Simulation summary

crystal & space group & case & theory & remark & result \\
\hline
amorphous SiOₓ with x = 1.5 (modelled as Si44O66) & - & one Ar atom & rev-vdW-DF2 on r²SCAN+rVV10 geometries & not checked against measurements; the glass is a bond-switching model & solution energy at the lowest site (from the free gas, negative if bound, median over 5 cells) -0.20 eV \\
a-InGaZnO (In:Ga:Zn = 1:1:4) & - & O atom (bonded to 2 In, 1 Ga and 1 Zn; 2.92 Å from the defect) at an O vacancy (charge 0; the missing O was bonded to 2 In and 2 Zn; nearest metals In at 1.5 Å, Zn at 1.8 Å, Zn at 2.2 Å, Ga at 3.0 Å and In at 3.1 Å) & HSE06 on r²SCAN geometries & such values missed their lab check; a learned potential made the glass & quadrupole coupling C_Q of ¹⁷O -1.72 MHz \\
NH₃ on Ru(0001) with 9.8 preadsorbed CO per nm² & - & simulation cell of 1.02 nm² in the surface plane & rev-vdW-DF2 & this method missed its lab check on clean surfaces & adsorption energy (negative if bound) -1.73 eV; change in adsorption energy from the clean surface (positive if weaker) -0.55 eV \\
amorphous In-Ga-Zn oxide (In:Ga:Zn = 3:1:2) & - & O atom (bonded to 2 In and 2 Zn; 3.16 Å from the defect) at interstitial H (charge +1; as a hydroxyl; nearest metals Zn at 2.5 Å, In at 2.5 Å, In at 2.8 Å, In at 2.9 Å and Ga at 2.9 Å) & DFT-r2SCAN & not checked against measurements; a learned potential made the glass; without the cell's charged background, about 0.2 eV higher per unit of positive charge; with the core hole its sign may differ & initial-state O 1s binding-energy shift (relative to its element's mean in the defect-free film) 0.13 eV; initial-state O 1s binding-energy shift (relative to the same atom without the defect) -0.01 eV \\
a-InGaZnO (In:Ga:Zn = 2:1:2) & - & O atom (neighbours Zn at 2.01 Å (which has 4 O), Ga at 2.17 Å (5 O), In at 2.18 Å (6 O), In at 2.27 Å (6 O)), undefected host, quenched structure no. 5, broadening width 1 eV, energies corrected to reproduce the experimental peak in ZnO & LAK with a full core hole on r²SCAN geometries & such values missed their lab check; a learned potential made the glass & onset of the O K-edge absorption (where the cross-section reaches 0.25 Mb) 531.77 eV; centroid of the O K-edge absorption (over 528 to 548 eV) 537.99 eV; peak energy of the O K-edge absorption (1st of 3 peaks) 534.0 eV; peak energy of the O K-edge absorption (2nd of 3 peaks) 538.9 eV; peak energy of the O K-edge absorption (3rd of 3 peaks) 544.3 eV \\
monoclinic (P21/c) Hf0.5Zr0.5O2 with Lu on 6.25% of the cation sites and compensating vacancies on 1.56% of the O sites & - & clamped to the polar phase's (001) plane at +2% biaxial strain, in its own lowest orientation, one quasi-random Hf15Zr15Lu2O63 cell & r²SCAN+rVV10 & not checked against measurements & energy relative to the polar Pca21 film -64.8 meV per formula unit \\
Mo diffusion along the Rh(111)/Si-terminated 3C-SiC(111) coincidence interface & - & 4:3 coincidence cell, rotation angle 30°, SiC strained by 0.7% and 0.7% & DFT-r2SCAN & this method missed its lab check; an idealized interface & energy of the substitutional Mo above the most stable state of Mo there 0.00 eV; energy of the pair of substitutional Mo and a vacancy on Rh sites above the most stable state of Mo there 1.28 eV \\
amorphous SiO2 with 4.1 OH per nm² & - & etch step (*O)3Si(OH) + HF(g) + NH3(g) → (*O)3SiF + H2O(g) + NH3(g) (HF replacing OH, with NH3 as the proton's relay), at a site where one Si atom starts bonded to O at 1.59, O at 1.61, O at 1.64, O at 1.65 Å, 1.45 nm² cell & RPBE//r²SCAN+rVV10 & not checked against measurements; a proton is already shared or passed in the adsorbed state; one patch of a glass that a learned potential made; one site of one small amorphous model; the surface is metastable, as it has a lower form & co-adsorption energy of both molecules before reaction (negative if bound) -1.20 eV \\
the gas-phase ligand exchange SiHBr3 + AlH3 → SiH2Br2 + AlH2Br & - & - & r²SCAN-D4//ωB97X-D3(BJ) & not checked against measurements & activation enthalpy at 298 K (from separated reactants, singlet path) -7.1 kJ/mol \\
ZnInGaO₄ & R3m, no. 160 & substitutional Pb impurity at the Ga site (Pb_Ga), ordered host, defect charge +1, carrier scattering of phonons omitted, direction-averaged & PBEsol (partly with r²SCAN force constants) + T-matrix and Boltzmann transport & the same calculation in r2SCAN missed its lab check on dopants that give free carriers; the defect's scattering is probably a little low; the real, disordered material conducts heat much less well & lattice thermal conductivity at 300 K (1e17 defects/cm³) 22.7 W/(m K); lattice thermal conductivity at 300 K (1e18 defects/cm³) 22.6 W/(m K); lattice thermal conductivity at 300 K (1e19 defects/cm³) 21.7 W/(m K); lattice thermal conductivity at 300 K (1e20 defects/cm³) 17.3 W/(m K); lattice thermal conductivity at 300 K (1e21 defects/cm³) 9.49 W/(m K) \\
bulk diffusion of S in Cu & - & - & r²SCAN+rVV10 & the same calculation in r2SCAN missed its lab check & activation energy including any defect formation 1.59 eV \\
first transition state in the aqueous cleavage of the Si-C bond of SiF3-CH2OH (a cluster model of a low-k film, as made or after a plasma) by water & - & 3 further explicit waters, in pure water, associative path; at this point: Si-O forms and H transfer & ωB97M-V/SMD//B3LYP-D4 & - & Si-C Wiberg bond order (bond to the leaving group) 0.77; intrinsic atomic orbital charge on the central Si 1.95 e; intrinsic atomic orbital charge on the leaving C -0.47 e; Si-O Wiberg bond order (forming bond) 0.23 \\